DFT results

r²SCAN predicts that an O atom (bonded to 1 In, 1 Ga and 1 Zn; 2.60 Å from the defect) at an O vacancy holding one H (charge -1; as H on metal; the missing O was bonded to 1 In, 1 Ga and 2 Zn; nearest metals Ga at 1.2 Å, Ga at 1.7 Å, Ga at 2.8 Å, Zn at 3.0 Å and In at 3.3 Å) in melt-quenched amorphous InGaZnO₄ (quench rate 3 K/ps) (remark: not checked against measurements; a learned potential made the glass; it may ionize in a larger cell; metals trap two of the electrons, and in HSE06 such forms are almost never as stable as charge +1; without the cell's charged background, about 0.2 eV higher per unit of positive charge; with the core hole its sign may differ) has an initial-state oxygen 1s core-electron binding energy minus its mean value in the film without defects of -0.26 eV and an initial-state contribution to the O 1s binding energy shift, referenced to the same atom with no defect present of 0.01 eV.